Cu-Al compound Cu7Al6 (R-3m, no. 166) / EAM (force field) / shear modulus (Hill average) 26.46 GPa / Young's modulus (Hill average) 73.09 GPa / elastic constant C11 152.8 GPa / elastic constant C12 84.10 GPa / elastic constant C13 73.28 GPa / elastic constant C33 156.4 GPa